First-principles data

gallium zinc oxide (amorphous, 1 Ga per 1 Zn), O atom (bonded to 1 Ga and 3 Zn; 3.00 Å from the defect) at an O vacancy (charge 0; the missing O was bonded to 2 Ga and 1 Zn; nearest metals Ga at 1.2 Å, Ga at 1.7 Å, Zn at 2.7 Å, Ga at 3.1 Å and Zn at 3.3 Å)
functional: HSE06 on r2SCAN geometries
remark: such values missed their lab check; a learned potential made the glass
¹⁷O QCC (C_Q): 2.93 MHz

second transition state in the aqueous cleavage of the Ti-O bond of Ti(OH)3-OSi(OH)3 (a cluster model of a silicate of Ti) by H2O2 (keeping its O-O bond), 3 further explicit waters, etchant at 1 mol/L, a path on which the metal first binds the new group; at this point: H transfer
functional: B3LYP-D4/C-PCM
Ti–O distance to the leaving group: 1.837 angstrom
magnitude of the imaginary frequency ν‡: 100 cm⁻¹

Mo((CH3)3CN)2 adsorbed on Mo/Si-terminated tetragonal MoSi2(110)
functional: r2SCAN+rVV10//rev-vdW-DF2
remark: the same calculation in rev-vdW-DF2 missed its lab check
formation energy relative to Mo(s), CH4(g), NH3(g) and H2(g): 4.82 eV

a single V adatom on Pd(100)
functional: PBEsol
remark: the same calculation in r2SCAN+rVV10 missed its lab check on barriers; the adatom is metastable, as it's lower once it enters or rearranges the surface
surface migration energy by the hopping mechanism, easiest direction: 1.603 eV
adatom–surface atom exchange barrier, Eex: 0.209 eV

Hf0.5Zr0.5O2:(Ge,Ti) in the polar Pca2₁ phase, on 6.25% and 6.25% of cation sites respectively, stress-free, one quasi-random Hf14Zr14Ge2Ti2O64 cell, uniform polarization reversal with oxygen crossing the cation planes, through Pbcm
functional: r2SCAN+rVV10
remark: not checked against measurements
polarization switching barrier: 144.4 meV per formula unit
reaction energy of polarization switching, E_final − E_initial, without dopant rearrangement: 0.8 meV per formula unit
spontaneous polarization Ps (half the switched charge along c): 80.8 μC/cm²

HCOOH* → COOH* + H* step on ruthenium(10-15) carrying 2.4 preadsorbed N,N'-dimethylacetamidinate (Me-amd) ligands per nm², 1.69 nm² cell, Me-amd: N,N'-dimethylacetamidinate
functional: rev-vdW-DF2
remark: this method missed its lab check on clean surfaces' barriers; any barrier to entering the layer is left out; no saddle, as the path falls straight to the products
barrier along the proposed path, relative to the gas-phase reactant: -0.69 eV

monoclinic hafnium dioxide, Al–Y complex (Al_Hf–Y_Hf), charge -1, spin 1/2, about C1 symmetry, nucleus: Hf with 7 O at 2.02 to 2.31 Å, 2.14 Å from the atom with the most spin
functional: HSE06
remark: this charge is never the stable one; the isotropic part lacks core polarization
Hf-177 isotropic HFCC: -23.7 MHz
¹⁷⁷Hf dipolar HFC A_dip (A∥ = A_iso + 2A_dip): 0.88 MHz

zinc-blende GaAs (F-43m), F on As's site, net spin 1 μB at charge +1 and 0 μB at charge 0
functional: DD-r2SCAN
remark: one charge is never the lowest (negative U); it has rearranged away from the named sites; such values missed their lab check
vertical emission energy for recombination of a conduction band electron with the defect in charge state +1: 0.20 eV
vertical photoionization energy for hole emission from charge state +1: 1.15 eV

fluorinated α-Al2O3(0001), with 15.3 bridging F per nm², band of the Al-F stretch of F bonded to two Al (mixed with the symmetric Al-F stretch of F bonded to two Al; motion of the slab's own bonds; 20 modes per cell), 1.4 nm² cell
functional: PBEsol
remark: not checked against measurements
per-cell infrared absorption intensity for light polarized normal to the surface: 0.0 km/mol

the reaction Rh(EtCp)(cod)* → Rh(cod)* + (EtCp)* on Rh(111) precovered with 1.3 (EtCp) per nm², 1.57 nm² cell, cod: 1,5-cyclooctadiene
functional: harmonic transition-state theory on optB88-vdW//rev-vdW-DF2
remark: the same calculation in rev-vdW-DF2 missed its lab check on clean surfaces' barriers; the path may rise further; any barrier to entering the layer is left out; only an estimate, as no saddle converged; may be too fast, as any rise to the separated fragments isn't counted
log10 of the reactive sticking probability at 300 °C, assuming no blocking by the layer: -0.8

gas-phase OA reaction Ir(hfac)(CO) + Si2H6 ⟶ Ir(SiH3)2(hfac)(CO), hfac: hexafluoroacetylacetonate
functional: ωB97X-D3(BJ)
Si–Si distance of the broken bond in the product: 2.86 angstrom
Mayer bond index of the former Si–Si bond in the product: 0.22
Ir–Si internuclear separation for the product's new bond: 2.33 angstrom
Ir Hirshfeld charge (product): 0.11 e

one fluorine atom introduced into the amorphous Ta75Si25 structure, in one cell, at the most stable site, with nearby atoms Ta 2.06, Ta 2.18, Ta 2.21, Ta 2.25 Å away, without zero-point energy
functional: r²SCAN
remark: not checked against measurements; a most stable site has a host atom moved to another place, and a lower one may have been missed; a learned potential made the glass
solution energy per atom at the energetically most favourable site, relative to F2(g): -2.76 eV

ferroelectric o-phase (Pca21) Hf0.5Zr0.5O2 (001) layer between two grounded O-terminated RuO2 (100) contacts, 8 cation planes thick, ordered alloy, rutile RuO2 strained to fit the film, abrupt single-domain model, polarization counted from cubic fluorite, with 1/2 H added for each outermost cation at its top interface, polarized toward the top interface, at the interface that the polarization points toward
functional: r2SCAN+rVV10
remark: not checked against measurements; an electrode reconstructed; the film reconstructed here
areal number density of film H to electrode O contacts: 1.3 per nm²
smallest interatomic separation between film-side H and electrode-side O: 0.98 angstrom
average H(film)–O(electrode) bond length: 0.98 angstrom
areal number density of film O to electrode Ru contacts: 6.3 per nm²
smallest interatomic separation between film-side O and electrode-side Ru: 1.98 angstrom
average O(film)–Ru(electrode) bond length: 2.04 angstrom

F on O's site in amorphous In-Zn oxide (In:Zn = 5:1), at an O site originally bonded to Zn at 2.07 Å, In at 2.16 Å, In at 2.19 Å, In at 2.33 Å
functional: DD-PBE0
remark: a learned potential made the glass; not checked against measurements; one site in one model; one of its charges may have a lower form; includes a lasting rearrangement of the glass
E_CBM - E(-/+): -0.99 eV

4H-silicon carbide (P6_3mc, No. 186), B–B complex (B_C–B_C), 4H polytype, charge 0, on the C site with 4 Si at 1.89 Å, atom: C with 4 Si at 1.89 to 1.91 Å, 3.2 Å from the defect
functional: r²SCAN
C Bader charge q (ground state): -2.67 e
defect-induced change in the Bader charge on carbon: 0.06 e

Au(111) (clean surface), Cl atom (bonded to 3 Au of the surface) of the adsorbed product of the step SiH2Cl2 → SiH2Cl* + Cl*, coverage 0.86 per nm²
functional: r2SCAN ΔSCF on r2SCAN+rVV10 geometries
remark: its lab check passed, but had no case like this; the real surface's full reconstruction is left out; the product may have lower forms
EB(Cl 2p3/2) (EF = 0, calibrated to one experimental line): 197.40 eV

a bilayer of GaSe-type Ga2SSe (S-Ga-Ga-Se from the bottom) on GaSe with its upper layer shifted 1/6 of the cell's long diagonal from AbbA AccA stacking, sites lettered from the bottom, anions in capitals, strained to a common lattice, AbbA BaaB is at 1/3
functional: r2SCAN+rVV10
remark: not checked against measurements
ΔE relative to AbbA BaaB stacking: 41.81 meV per unit cell
interlayer distance between facing atomic planes: 3.621 angstrom
potential step (top vacuum minus bottom vacuum): 226.7 mV

clean Si(100)-p(2×2) with buckled dimers, C atom (bonded to 3 C and N; C-C 1.52 to 1.53 Å, C-N 1.55 Å) of intact adsorbed SiH2(NHtBu)2, coverage 0.42 per nm²
functional: PBEsol ΔSCF on r2SCAN+rVV10 geometries
remark: not checked against measurements; at best metastable, as a reacted form is lower
core-level C 1s binding-energy shift (relative to C bonded to N and 3 C in gaseous SiH2(NHtBu)2): 0.11 eV

wurtzite aluminum nitride (P6_3mc, No. 186), Ge–Mg complex (Ge_Al–Mg_Al), charge -1, spin 1/2, about C1 symmetry
functional: PBEsol on HSE06 geometries
remark: this charge is never the stable one
total spin-up minus spin-down population of the Al atoms: 0.22 electrons
total spin-up minus spin-down population of the Ge atoms: 0.24 electrons
total spin-up minus spin-down population of the Mg atoms: 0.00 electrons
total spin-up minus spin-down population of the N atoms: 0.54 electrons

CH3C(CH3)N* → CH3C(CH2)N* + H* step on a η2-CuAl(001) slab with Al/Cu termination, Miller indices referred to axes b < c < a
functional: rev-vdW-DF2
remark: this method missed its lab check
ETS − EIS, with the adsorbed reactant as initial state: 1.10 eV

protonolysis reaction Nb(NH2)F4(g) + NH3(g) → Nb(NH2)2F3(g) + HF(g)
functional: r2SCAN-D4//ωB97X-D3(BJ)
remark: the same calculation in ωB97M-V missed its lab check on activation energies; the saddle lies below the separated products
H(TS) − H(separated reactants) at 298 K on the singlet (S = 0) surface: 57.0 kJ mol⁻¹

gallium on the arsenic site near the Al2O3/In0.5Ga0.5As(110) interface, 3.1 Å into the In0.5Ga0.5As from interface 1, the upper (110) face of In0.5Ga0.5As against Al2O3, at a site bonded to 2 Ga + 2 In
functional: TASK
remark: one site in one model; one charge is only metastable; the same calculation in HSE06 missed its lab check
thermodynamic charge transition level ε(+2/+1) referenced to the In0.5Ga0.5As valence band maximum: -0.25 eV
thermodynamic charge transition level ε(+2/0) referenced to the In0.5Ga0.5As valence band maximum: -0.24 eV
thermodynamic charge transition level ε(+1/0) referenced to the In0.5Ga0.5As valence band maximum: -0.23 eV

indium zinc oxide (amorphous, 2 In per 1 Zn), O atom (bonded to 4 In; 3.41 Å from the defect) at interstitial H (charge +1; as a hydroxyl; nearest metals Zn at 2.4 Å, In at 2.8 Å, In at 2.8 Å, In at 2.9 Å and In at 3.2 Å)
functional: r²SCAN
remark: not checked against measurements; a learned potential made the glass; without the cell's charged background, about 0.2 eV higher per unit of positive charge; with the core hole its sign may differ
initial-state O 1s core-level shift (CLS) from the mean O binding energy in the defect-free film: 0.36 eV
initial-state O 1s core-level binding energy shift relative to the same atom in the defect-free structure: 0.03 eV

one H atom on free-standing graphene with a divacancy rebuilt as three pentagons and three heptagons
functional: r2SCAN+rVV10
remark: r2SCAN+rVV10 missed the one such barrier measured; bonds of the sheet break open
sheet-crossing barrier Eb referenced to the landing site: 2.67 eV
energy of the membrane-crossing transition state relative to the separated atom and sheet: 0.01 eV
energy at the penetration saddle point, ½ H2 reference: 2.34 eV
saddle-point energy for passage through the sheet, relative to the pristine-sheet adatom: 0.87 eV